1. PbO₂ (Fm3̄m, cubic), at 4.5 GPa: DFT-r2SCAN lattice constant a 5.284 Å, density 10.77 g/cm³, mean distance to the nearest neighbour 2.288 Å, shortest distance from O to its first shell of neighbours 2.288 Å, longest distance from O to its first shell of neighbours 2.288 Å, change in volume -2.556 %; vs lab value: PbO2 (fluorite, Fm-3m) at ambient pressure: a = 5.349 Å; PbO2 (tetragonal, P42/mnm) at ambient pressure: density 9375 kg/m³ (293 K)
2. HfTiN (P4/nmm, tetragonal): BEEF-vdW elastic constant C33 263.6 GPa, elastic constant C44 118.5 GPa, Poisson's ratio (Hill average) 0.254, longitudinal speed of sound in a polycrystal 5.887 km/s, transverse speed of sound in a polycrystal 3.381 km/s, elastic Debye temperature 466.4 K
3. In3Ga5Sb5As3 (Pmm2): DFT-PBEsol volume 28 Å³/atom
4. Co₉AgCu₂ (P1̄, triclinic), -1.5% biaxial strain in the (001) plane, other dimensions held: EAM (force field) energy relative to the unstrained cell 5.875 meV/atom, mean in-plane stress, positive in tension -5.567 GPa
5. Pu₂Pt₂Ga (P4/mbm, tetragonal): DFT (LDA) (remark: not the ground state) net magnetic moment 2.0 μB/atom
6. Sr₃WO₆ (C2/m, monoclinic), -1% biaxial strain in the (010) plane: DFT-r2SCAN hole mass (harmonic mean over directions) 2.734 m_e, energy relative to the unstrained cell 2.340 meV/atom, mean in-plane stress, positive in tension -2.328 GPa
7. MnGeO₂ (Cmc2₁, orthorhombic), +1% biaxial strain in the (010) plane: LDA+U net magnetic moment 0.0 μB/atom
8. Ag₃Mg₂F₇ (I4/mmm, tetragonal), at 16 GPa: DFT-HSE06 onset of strong absorption (10 per μm) 6.663 eV, reflectance at 589 nm 5.007 %, refractive index at 589 nm 1.577, extinction coefficient at 589 nm 0.000, refractive index at 193 nm 1.728, extinction coefficient at 193 nm 0.133
9. MgMn₃SeSTe₂ (Cm, monoclinic), on the lattice of MgCd3SeSTe2: DFT-PBEsol largest spin moment on one atom 4.361 μB
10. Sc₅RuAu₄ (P4/mmm, tetragonal): SCAN+rVV10 formation energy -1.0 eV/atom
11. infinite-layer CaCuO₂, +5.4% shear strain between [001] and [100]: DFT-r2SCAN density of states within about 0.2 eV of the Fermi level 0.173 states/eV per atom, mean Fermi velocity 6.796 10⁵ m/s, energy relative to the unstrained cell 4.359 meV/atom, shear stress 2.238 GPa
12. Ti₂GaC (R3m, rhombohedral), +2% uniaxial strain along [1-100], other dimensions held: GAM density of states within about 0.2 eV of the Fermi level 0.322 states/eV per atom, mean Fermi velocity 4.497 10⁵ m/s
13. Zr₂SnB (R3̄m, rhombohedral): RPA@r²SCAN formation energy -0.6 eV/atom
14. Sr₄Ru₂CoNiSi₄ (P1, triclinic): DFT-r2SCAN density of states within about 0.4 eV of the Fermi level 0.577 states/eV per atom
15. MoFeIrSi (R3m): PET-OMat-S (machine-learned potential) formation energy -0.3 eV/atom
16. MnRh₂S₄ (Fd3̄m, cubic): PET-OMat-S (machine-learned potential) lowest optical phonon at the zone centre (negative if imaginary) 62.98 cm⁻¹
17. TaPt₆Ga (P4/mmm, tetragonal): TM volume 15 Å³/atom
18. Fe₃Pd₃Mn₂ (Pmmm, orthorhombic), -1.6% biaxial strain in the (001) plane: DFT-r2SCAN (remark: not the ground state) longest distance from Fe to its first shell of neighbours 2.864 Å, strain normal to the (001) plane 1.807 %
19. MnNb2S4Se2 (P3m1), spins alternating (0001) planes: r²SCAN+rVV10 density of states within about 0.4 eV of the Fermi level 0.395 states/eV per atom, largest spin moment on one atom 3.396 μB
20. ScCrMo₄ (C2/m, monoclinic): PET-OMat-S (machine-learned potential) (remark: without LO-TO splitting) highest zone-center phonon frequency 291 cm-1
21. C₈H₈N₂O₂ (C2/c, monoclinic): BLYP+D3(BJ) computed smallest direct gap 2.658 eV
22. AuBiTe (C2/c, monoclinic): HISS volume 30 Å³/atom
23. TaNi (Pnma): r²SCAN+rVV10 density of states within about 0.2 eV of the Fermi level 0.698 states/eV per atom
24. Ga4AlP2As3 (Imm2), -2.4% biaxial strain in the (010) plane: DFT-r2SCAN hole mass (harmonic mean over directions) 0.215 m_e, median energy of the optical transitions 4.796 eV, energy relative to the unstrained cell 14.47 meV/atom, mean in-plane stress, positive in tension -4.426 GPa